Simulation summary

At the harmonic transition-state theory on optB88-vdW//rev-vdW-DF2 level, HCOOH(ads) → COOH(ads) + H(ads) on acetylacetonate-covered Ru(0001) (2.5 ligands/nm²) (1.59 nm² cell, acac: acetylacetonate) (remark: the same calculation in rev-vdW-DF2 missed its lab check on clean surfaces' barriers; the saddle is mainly another motion than the bond's breaking) shows a log10 of the forward rate constant in s⁻¹ (200 °C) of 11.3, a log10 of the forward rate constant in s⁻¹ (300 °C) of 11.6, a log10 of the forward rate constant in s⁻¹ (400 °C) of 11.8 and a log10 of the backward rate constant in s⁻¹ (300 °C, per site at unit coverages) of 2.2.
At the harmonic transition-state theory on RPBE//rev-vdW-DF2 level, the reaction Ti(N(CH3)2)4* → Ti(CH3NCH2)(N(CH3)2)3* + H* on Si/Ti-terminated C54-TiSi2(131) (axes a < b < c) (remark: the reactant is unbound in this method, so this means little) shows a log10 of the forward rate constant in s⁻¹ (200 °C) of 3.4, a log10 of the forward rate constant in s⁻¹ (300 °C) of 5.1 and a log10 of the forward rate constant in s⁻¹ (400 °C) of 6.3.
At the harmonic transition-state theory on optB88-vdW//rev-vdW-DF2 level, CH3OH(ads) → CH3O(ads) + H(ads) on acetylacetonate-covered Ir(111) (1.9 ligands/nm²) (1.61 nm² cell, acac: acetylacetonate) (remark: the same calculation in rev-vdW-DF2 missed its lab check on clean surfaces' barriers; the barrier may be too high, as the path starts above the reactants' lowest state) shows a log10 of the forward rate constant in s⁻¹ (200 °C) of 6.8, a log10 of the forward rate constant in s⁻¹ (300 °C) of 7.9, a log10 of the forward rate constant in s⁻¹ (400 °C) of 8.7 and a log10 of the backward rate constant in s⁻¹ (300 °C, per site at unit coverages) of 7.5.
According to harmonic transition-state theory on optB88-vdW//rev-vdW-DF2, the reaction MoO2(acac)2* + H* → MoO2(acac)* + Hacac* on Mo(110) precovered with 4.6 H per nm² (1.75 nm² cell, Hacac: acetylacetone (enol), acac: acetylacetonate) (remark: the same calculation in rev-vdW-DF2 missed its lab check on clean surfaces' barriers; an adsorbed state may be short-lived; the barrier may be too high, as the path starts above the reactants' lowest state; the barrier may be too low, as DFT didn't follow the whole path; a lower path may have been missed; only an estimate, as no saddle converged; may be too fast, as any rise to the separated fragments isn't counted) has a log10 of the forward rate constant in s⁻¹ (200 °C, per site at unit coverages) of -8.6, a log10 of the forward rate constant in s⁻¹ (300 °C, per site at unit coverages) of -4.6 and a log10 of the forward rate constant in s⁻¹ (400 °C, per site at unit coverages) of -1.8.